{"compound": "the gas-phase reaction Cu(OMe) → CuH + HCHO", "method": "transition-state theory on CCSD(T)//PBE0-D3(BJ)", "remark": "not checked against measurements; a large T1 diagnostic", "log10 k_uni (s⁻¹) in the high-pressure limit at 200 °C": 1.9, "log10 k_uni (s⁻¹) in the high-pressure limit at 300 °C": 3.9, "log10 k_uni (s⁻¹) in the high-pressure limit at 400 °C": 5.2}
{"compound": "gas-phase reaction SnH3(SiH3) → SnH2 + SiH4", "method": "transition-state theory on PBE0-D3(BJ)", "remark": "not checked against measurements", "log10 k_uni (s⁻¹) in the high-pressure limit at 200 °C": -1.9, "log10 k_uni (s⁻¹) in the high-pressure limit at 300 °C": 0.8, "log10 k_uni (s⁻¹) in the high-pressure limit at 400 °C": 2.6}
{"compound": "gas-phase reaction SiF3(NHEt) → SiF3(NH2) + C2H4", "method": "transition-state theory on ωB97M(2)//PBE0-D3(BJ)", "remark": "not checked against measurements", "log10 k_uni (s⁻¹) in the high-pressure limit at 200 °C": -21.7, "log10 k_uni (s⁻¹) in the high-pressure limit at 300 °C": -15.6, "log10 k_uni (s⁻¹) in the high-pressure limit at 400 °C": -11.2}
{"compound": "gas-phase reaction AlH2(SMe) → AlH + MeSH", "method": "transition-state theory on CCSD(T)//PBE0-D3(BJ)", "remark": "not checked against measurements", "log10 k_uni (s⁻¹) in the high-pressure limit at 200 °C": -15.4, "log10 k_uni (s⁻¹) in the high-pressure limit at 300 °C": -10.3, "log10 k_uni (s⁻¹) in the high-pressure limit at 400 °C": -6.8}
{"compound": "gas-phase reaction SeH(NHtBu) → Se + tBuNH2", "method": "transition-state theory on PBE0-D3(BJ)", "remark": "not checked against measurements; the products need a change of spin", "log10 k_uni (s⁻¹) in the high-pressure limit at 200 °C": -2.2, "log10 k_uni (s⁻¹) in the high-pressure limit at 300 °C": 0.5, "log10 k_uni (s⁻¹) in the high-pressure limit at 400 °C": 2.4}
{"compound": "gas-phase reaction ZnHPh → Zn + C6H6", "method": "transition-state theory on ωB97M(2)//PBE0-D3(BJ)", "remark": "not checked against measurements", "log10 k_uni (s⁻¹) in the high-pressure limit at 200 °C": -24.6, "log10 k_uni (s⁻¹) in the high-pressure limit at 300 °C": -17.7, "log10 k_uni (s⁻¹) in the high-pressure limit at 400 °C": -13.0}
{"compound": "gas-phase reaction S(NEtMe)2 → SH(NEtMe) + MeN=CHMe", "method": "transition-state theory on ωB97M-V//PBE0-D3(BJ)", "remark": "not checked against measurements", "log10 k_uni (s⁻¹) in the high-pressure limit at 200 °C": -29.1, "log10 k_uni (s⁻¹) in the high-pressure limit at 300 °C": -21.7, "log10 k_uni (s⁻¹) in the high-pressure limit at 400 °C": -16.4}
{"compound": "gas-phase reaction GaMe2(OiPr) → GaHMe2 + Me2CO", "method": "transition-state theory on r2SCAN-D4//PBE0-D3(BJ)", "remark": "not checked against measurements; the saddle lies below the separated products", "log10 k_uni (s⁻¹) in the high-pressure limit at 200 °C": 1.2, "log10 k_uni (s⁻¹) in the high-pressure limit at 300 °C": 3.2, "log10 k_uni (s⁻¹) in the high-pressure limit at 400 °C": 4.7}
{"compound": "the gas-phase reaction InH2(NiPr2) → InH3 + iPrN=CMe2", "method": "transition-state theory on PBE0-D3(BJ)", "remark": "not checked against measurements", "log10 k_uni (s⁻¹) in the high-pressure limit at 200 °C": -0.1, "log10 k_uni (s⁻¹) in the high-pressure limit at 300 °C": 2.3, "log10 k_uni (s⁻¹) in the high-pressure limit at 400 °C": 3.9}
{"compound": "gas-phase reaction Al(NHMe)3 → AlH(NHMe)2 + HN=CH2", "method": "transition-state theory on PBE0-D3(BJ)", "remark": "not checked against measurements; the saddle lies below the separated products", "log10 k_uni (s⁻¹) in the high-pressure limit at 200 °C": -7.7, "log10 k_uni (s⁻¹) in the high-pressure limit at 300 °C": -4.1, "log10 k_uni (s⁻¹) in the high-pressure limit at 400 °C": -1.5}
{"compound": "the gas-phase reaction Nb(OMe)5 → NbH(OMe)4 + HCHO", "method": "transition-state theory on CCSD(T)//PBE0-D3(BJ)", "remark": "not checked against measurements; the saddle lies below the separated products", "log10 k_uni (s⁻¹) in the high-pressure limit at 200 °C": -8.0, "log10 k_uni (s⁻¹) in the high-pressure limit at 300 °C": -4.2, "log10 k_uni (s⁻¹) in the high-pressure limit at 400 °C": -1.6}
{"compound": "the gas-phase reaction ZnMe(NHEt) → ZnMe(NH2) + C2H4", "method": "transition-state theory on ωB97M(2)//PBE0-D3(BJ)", "remark": "not checked against measurements", "log10 k_uni (s⁻¹) in the high-pressure limit at 200 °C": -16.6, "log10 k_uni (s⁻¹) in the high-pressure limit at 300 °C": -11.3, "log10 k_uni (s⁻¹) in the high-pressure limit at 400 °C": -7.6}